Compound	Case	Functional	Remark	Ta 4f7/2 XPS shift due to initial-state effects, relative to Ta with 5 bonded Cl neighbors in TaCl$_{5}$ vapor [eV]
clean β-Si$_{3}$N$_{4}$(0001) surface	Ta atom (bonded to 5 Cl, and to N of the surface) of intact adsorbed TaCl5, adsorbate coverage of 0.67 per nm²	r2SCAN ΔSCF on r2SCAN+rVV10 geometries	not checked against measurements; the surface is metastable, as it has a lower form; partly dissociated, with a bond stretched by over 18%; less sure for a transition metal in a compound	0.53